{"formula": "Ra2AmS6", "sg": "P42/nmc", "xc": "r2SCAN+rVV10", "local magnetic moment on Am [μB]": 5.58}